Ba1 Hg1 (Pm-3m); phonons alone in r2SCAN, at 300 K; mean free path of electrons at 300 K in r2SCAN: 6.6 nm
BaPd5 (P6/mmm); phonons alone in r2SCAN, at 300 K; mean free path of electrons at 300 K in r2SCAN: 5.0 nm
Sb1 Te2 (P-3m1); phonons alone in r2SCAN, at 300 K; mean free path of electrons at 300 K in r2SCAN: 4.2 nm
Ir1 Si2 Tc1 (Fm-3m); phonons alone in r2SCAN, at 300 K; mean free path of electrons at 300 K in r2SCAN: 35.5 nm
delafossite CoPdO2 (R-3m); phonons alone in r2SCAN, at 300 K; mean free path of electrons at 300 K in r2SCAN: 45.8 nm
H1 Pd3 Y1 (P63/mmc); phonons alone in r2SCAN, at 300 K; mean free path of electrons at 300 K in r2SCAN: 30.8 nm
Au1 Si1 Sr1 (P-6m2); phonons alone in r2SCAN, at 300 K; mean free path of electrons at 300 K in r2SCAN: 6.7 nm
Ca1 Cu2 Pd1 Zn2 (Amm2); phonons alone in r2SCAN, at 300 K; mean free path of electrons at 300 K in r2SCAN: 11.6 nm
H6 Ir1 Sr2 (Fm-3m); phonons alone in r2SCAN, at 300 K; mean free path of electrons at 300 K in r2SCAN: 15.6 nm
Cu2 In1 Pd5 (P4/mmm); phonons alone in r2SCAN, at 300 K; mean free path of electrons at 300 K in r2SCAN: 21.5 nm
Be5 Pd3 (P4/mmm); phonons alone in r2SCAN, at 300 K; mean free path of electrons at 300 K in r2SCAN: 9.4 nm
FeB-type TiSi (Pnma); phonons alone in r2SCAN, at 300 K; mean free path of electrons at 300 K in r2SCAN: 16.0 nm
Ba2 Pd1 (I4/mmm); phonons alone in r2SCAN, at 300 K; mean free path of electrons at 300 K in r2SCAN: 4.6 nm
LiIrIn2 (Fm-3m); phonons alone in r2SCAN, at 300 K; mean free path of electrons at 300 K in r2SCAN: 11.7 nm
Au1 Pt1 (R-3m); phonons alone in r2SCAN, at 300 K; mean free path of electrons at 300 K in r2SCAN: 26.8 nm
rock-salt LuBi; phonons alone in r2SCAN, at 300 K; mean free path of electrons at 300 K in r2SCAN: 31.4 nm
LuPd2Au (I-4m2); phonons alone in r2SCAN, at 300 K; mean free path of electrons at 300 K in r2SCAN: 23.9 nm
ZrNbB4 (P6/mmm); phonons alone in r2SCAN, at 300 K; mean free path of electrons at 300 K in r2SCAN: 15.0 nm
Ba1 P1 Pd1 (P-6m2); phonons alone in r2SCAN, at 300 K; mean free path of electrons at 300 K in r2SCAN: 6.1 nm
La3 Mg1 N1 (Pm-3m); phonons alone in r2SCAN, at 300 K; mean free path of electrons at 300 K in r2SCAN: 3.5 nm
Al1 Na1 Si1 (P4/nmm); phonons alone in r2SCAN, at 300 K; mean free path of electrons at 300 K in r2SCAN: 8.4 nm
Al1 Ca1 Cu4 (Cmmm); phonons alone in r2SCAN, at 300 K; mean free path of electrons at 300 K in r2SCAN: 11.7 nm
Cd1 Mg2 Y1 (F-43m); phonons alone in r2SCAN, at 300 K; mean free path of electrons at 300 K in r2SCAN: 11.6 nm
Cu2 K1 Sr2 (P-6m2); phonons alone in r2SCAN, at 300 K; mean free path of electrons at 300 K in r2SCAN: 25.2 nm